r2SCAN gives BaAu₂SnSb (I-4m2, no. 119) an enthalpy of formation of -0.60 eV atom⁻¹.

mBEEF gives Y₄ZnAl (P4/mmm, no. 123) (remark: doubtful: it includes the strain energy of another functional's geometry) an enthalpy of formation of -0.27 eV atom⁻¹.

rVV10 gives an atomically thin sheet of ScSiSe₃ (R-3, no. 148) (1 layer) an enthalpy of formation of -0.94 eV atom⁻¹.

r2SCAN predicts that SnGe₃Si₉C (Cm, no. 8) has an enthalpy of formation of 0.16 eV atom⁻¹.

HSE06 predicts that Ca₆CuPd₂Au₃ (Cmmm, no. 65) has an enthalpy of formation of -0.62 eV atom⁻¹.

SG4 predicts that an atomically thin sheet of platinum ditelluride (PtTe₂) (P6₃mc, no. 186) (1 layer) (remark: doubtful: it includes the strain energy of another functional's geometry) has an enthalpy of formation of -0.32 eV atom⁻¹.

WC predicts that CaScAu₄ (P4/mmm, no. 123) (remark: doubtful: it includes the strain energy of another functional's geometry) has an enthalpy of formation of -0.73 eV atom⁻¹.

SCAN gives TiSi₃O₈ (Immm, no. 71) (remark: doubtful: it includes the strain energy of another functional's geometry) an enthalpy of formation of -3.00 eV atom⁻¹.

SevenNet-l3i5 (machine-learned potential) predicts that Hf₂PtGa₂ (C2/m, no. 12) has an enthalpy of formation of -0.74 eV atom⁻¹.

HSE06 predicts that AgNi₂GaF₈ (Cmmm, no. 65) has an enthalpy of formation of -2.29 eV atom⁻¹.

r2SCAN predicts that Sc₈Fe₃RuPd₄ (I4/mmm, no. 139) has an enthalpy of formation of -0.55 eV atom⁻¹.

mBEEF gives B₄PAsBiSb (Pm, no. 6) (remark: doubtful: it includes the strain energy of another functional's geometry) an enthalpy of formation of 0.29 eV atom⁻¹.

PET-MAD-S 1.6 (machine-learned potential) gives NbMoW₄CN₅ (Pm, no. 6) an enthalpy of formation of -0.42 eV atom⁻¹.

PBEsol predicts that SrNiSnPb₂ (I4mm, no. 107) has an enthalpy of formation of -0.33 eV atom⁻¹.

HSE06 gives LiMgCl₂Br (P2₁/m, no. 11) an enthalpy of formation of -1.88 eV atom⁻¹.

r²SCAN+rVV10 predicts that a sheet of 3R-WS2 (R3m) (1 layer) (remark: doubtful: it includes the strain energy of another functional's geometry) has an enthalpy of formation of -0.90 eV atom⁻¹.

mBEEF predicts that Cr₈C₅P₃ (C2, no. 5) (remark: doubtful: it includes the strain energy of another functional's geometry) has an enthalpy of formation of 0.46 eV atom⁻¹.

r2SCAN predicts that SrMg2Ag4 (I4/mmm) has an enthalpy of formation of -0.23 eV atom⁻¹.

HSE06 predicts that CrPt2Ni (P4/mmm) has an enthalpy of formation of -0.38 eV atom⁻¹.

LDA gives RhPtNiGa (F-43m, no. 216) (remark: doubtful: it includes the strain energy of another functional's geometry) an enthalpy of formation of -0.36 eV atom⁻¹.

r2SCAN gives Rb2TlFeO4 (I-4) (remark: not the ground state) an enthalpy of formation of -1.42 eV atom⁻¹.

r²SCAN+D3(BJ) gives Y₂Nb₂C₃ (C2/m, no. 12) an enthalpy of formation of -0.63 eV atom⁻¹.

HSE06 gives In₂Al₂GaP₄As (Imm2, no. 44) an enthalpy of formation of -0.51 eV atom⁻¹.

rVV10 predicts that a sheet of MnTe2S6 (C2/m) (1 layer) has an enthalpy of formation of -0.14 eV atom⁻¹.